Simulation summary

crystal & symmetry & case & theory & remark & result \\
\hline
rhombohedral ScHI2 & R3m, no. 160 & - & HISS+SOC & - & hole effective mass (harmonic mean over directions) 1.458 mₑ \\
Cu3Al3SiSe8 & P-4 & - & PBEsol & - & hole effective mass (harmonic mean over directions) 0.528 mₑ \\
orthorhombic Pb2SSe & Pmn2_1, no. 31 & - & r2SCAN & doubtful & hole effective mass (harmonic mean over directions) 0.155 mₑ \\
monoclinic Zn3Cd3S2Se4 & Pm, no. 6 & - & PBEsol & - & hole effective mass (harmonic mean over directions) 0.254 mₑ \\
TiSiC2 & P3m1 & - & WC & - & hole effective mass (harmonic mean over directions) 0.354 mₑ \\
PbMn2Br6 & C2/m & - & LDA & doubtful & hole effective mass (harmonic mean over directions) 1.137 mₑ \\
monoclinic Ga2SeS & Pm, no. 6 & freestanding sheet, 1 layer & r2SCAN+rVV10 & - & hole effective mass (harmonic mean over directions) 3.044 mₑ \\
hexagonal AlRbPH & P6_3mc, no. 186 & - & HLE17 & - & hole effective mass (harmonic mean over directions) 0.546 mₑ \\
monoclinic Zn6Mg2Cs2As3P3 & C2, no. 5 & - & r2SCAN & - & hole effective mass (harmonic mean over directions) 0.394 mₑ; mixing energy relative to CsMgZn3As3 and CsMgZn3P3 in the Pmm2 structure 2.526 meV per atom \\
La2GeI2 & R-3m & sheet, 1 layer & rVV10 & doubtful & hole effective mass (harmonic mean over directions) 0.318 mₑ \\
trigonal InAgP2Se6 & P-31c, no. 163 & freestanding sheet, 4 layers & r2SCAN+D3(BJ) & - & hole effective mass (harmonic mean over directions) 0.610 mₑ \\
tetragonal Zn3Se2Te & I-4m2, no. 119 & - & LDA & - & hole effective mass (harmonic mean over directions) 0.168 mₑ \\
orthorhombic ScOCl & Pmmn, no. 59 & freestanding sheet, 1 layer & LDA & doubtful & hole effective mass (harmonic mean over directions) 0.702 mₑ \\
monoclinic W2S3Te & C2/m, no. 12 & freestanding sheet, 1 layer & GLLB-SC & doubtful & hole effective mass (harmonic mean over directions) 0.479 mₑ \\
MgCdS2 & Cm & - & PBEsol & - & hole effective mass (harmonic mean over directions) 0.527 mₑ; G_VRH 17.74 GPa; Hill-averaged Young's modulus 48.43 GPa; Poisson's ratio (Hill) 0.365; longitudinal sound speed in the polycrystalline material 4.859 km s⁻¹; polycrystalline transverse sound velocity 2.241 km s⁻¹ \\
monoclinic Cs6P2Se5S & Cm, no. 8 & - & WC & doubtful & hole effective mass (harmonic mean over directions) 2.189 mₑ \\
orthorhombic Ga5N2P2As & Imm2, no. 44 & - & LDA & doubtful: the gap is so narrow that the bands may be inverted & hole effective mass (harmonic mean over directions) 0.128 mₑ \\
rhombohedral AlScGa3InN6 & R3, no. 146 & - & PBEsol & - & hole effective mass (harmonic mean over directions) 0.546 mₑ; mixing energy relative to InGa3Al2N6 and InGa3Sc2N6 in the R3 structure 1.357 meV per atom \\
tetragonal NiCs2Cl5 & I4mm, no. 107 & - & r2SCAN & - & hole effective mass (harmonic mean over directions) 1.877 mₑ; G_VRH 6.04 GPa; Hill-averaged Young's modulus 15.48 GPa; elastic stiffness c11 17.95 GPa; elastic stiffness c12 6.88 GPa; elastic stiffness c13 9.57 GPa \\
tetragonal GaCo2Nb2Sb & I-42d, no. 122 & - & HLE16 & doubtful: the gap is so narrow that the bands may be inverted & hole effective mass (harmonic mean over directions) 0.301 mₑ \\
monoclinic Y2Li2IBr7 & Cm, no. 8 & - & r2SCAN+D3(BJ) & - & hole effective mass (harmonic mean over directions) 1.043 mₑ; mixing energy relative to LiYI4 and LiYBr4 in the P2/m structure 3.981 meV per atom \\
monoclinic Al2In3PSb4 & Cm, no. 8 & - & MS-PBEl & - & hole effective mass (harmonic mean over directions) 0.093 mₑ \\
monoclinic Cu2SrBa3As2O2 & Pm, no. 6 & - & r2SCAN+rVV10 & - & hole effective mass (harmonic mean over directions) 0.384 mₑ; mixing energy relative to Ba2CuAsO and Sr2CuAsO in the P21/m structure 15.65 meV per atom \\
rhombohedral CsClF6 & R-3, no. 148 & - & PBEsol & doubtful & hole effective mass (harmonic mean over directions) 4.214 mₑ \\
trigonal InGeTe3 & P-31m, no. 162 & freestanding sheet, 2 layers & LDA & doubtful & hole effective mass (harmonic mean over directions) 0.324 mₑ \\
tetragonal AgLaF4 & P4/mmm, no. 123 & - & r2SCAN & doubtful & hole effective mass (harmonic mean over directions) 7.120 mₑ \\
tetragonal MnUBa2S5O & I4mm, no. 107 & - & PBEsol & doubtful: the gap is so narrow that the bands may be inverted & hole effective mass (harmonic mean over directions) 1.911 mₑ \\
monoclinic CO2 & C2, no. 5 & - & mBJ & doubtful & hole effective mass (harmonic mean over directions) 4.600 mₑ \\
tetragonal KRb4F5 & I4/m, no. 87 & - & SCAN+rVV10 & doubtful & hole effective mass (harmonic mean over directions) 3.085 mₑ \\
tetragonal Ag3LiCl4 & I-42m, no. 121 & - & rSCAN & - & hole effective mass (harmonic mean over directions) 1.855 mₑ; median of the energy distribution of optical transitions 8.858 eV \\
Zn4SSePo2 & I-42m & - & r2SCAN & - & hole effective mass (harmonic mean over directions) 0.136 mₑ \\
Al3Ga3P5As & P1 & - & r2SCAN & - & hole effective mass (harmonic mean over directions) 0.283 mₑ; G_VRH 52.94 GPa; Hill-averaged Young's modulus 131.9 GPa; mixing energy relative to Ga6P5As and Al6P5As in the C2 structure 3.734 meV per atom; Poisson's ratio (Hill) 0.246; empirical Vickers hardness estimate 7.994 GPa \\